crystal & case & method & remark & He ion energy required to give the threshold recoil in a head-on elastic collision [eV] & Ne ion energy required to give the threshold recoil in a head-on elastic collision [eV] & Ar ion energy required to give the threshold recoil in a head-on elastic collision [eV] & Kr ion energy required to give the threshold recoil in a head-on elastic collision [eV] & Xe ion energy required to give the threshold recoil in a head-on elastic collision [eV] & threshold electron energy for knock-on ejection [keV] \\
\hline
(2×1)-reconstructed Si(100) surface with one Cl per dimer atom, of which 0.8 per nm² are then replaced with F & recoil ejection of F from the surface, F bonded to 1 surface Si atom and 0.44 Å lower than the highest atom, initial velocity along the outward normal, 1.18 nm² supercell, T = 0 K & r²SCAN molecular dynamics & this method missed its lab check on differences between elements' cohesive energies; from the kinematics of one elastic head-on hit from behind, so not a sputtering threshold & 11.7 & 6.74 & 7.71 & 11.2 & 15.3 & 55.4 \\